DFT results

| Compound | Space group | Case | Functional | Isotropic HFCC for ¹³C [MHz] | Axial component b of the carbon-13 hyperfine tensor (A∥ = a + 2b) [MHz] | Local spin population from Voronoi analysis [electrons] |
|---|---|---|---|---|---|---|
| 4H-SiC | P63mc | Ti on Si's site next to a vacancy of C, 4H polytype, charge -1, spin 1/2, on the hexagonal site of C and the quasi-cubic site of Si, about Cs symmetry, nucleus: C with 4 Si at 1.88 to 1.90 Å, 6.33 Å from the atom with the most spin, mean of 2 alike | PBEsol on HSE06 geometries | 6.71 | 0.89 | 0.010 |